Calculated properties

## Rb4PtC2I2 (#12)
HSE06 results
HSE06 frequency of the strongest IR mode: 553 1/cm
maximum IR mode intensity calculated with HSE06: 86 km/mol per formula unit
HSE06 total integrated infrared absorption intensity per unit volume: 1.27 km/mol per Å³
strongest IR line intensity normalized to the sum of all IR intensities, calculated with HSE06: 18 %
highest Γ-point phonon frequency without LO–TO splitting (HSE06): 1877 1/cm